{"compound": "BAs", "space_group": "F-43m, #216", "system": "compressed along the [100] axis, cell otherwise free to relax", "method": "HSE06 on r2SCAN geometries", "remark": "not checked against measurements", "ideal strength in compression (estimated at the strain where the r2SCAN stress peaks) [GPa]": 34.4}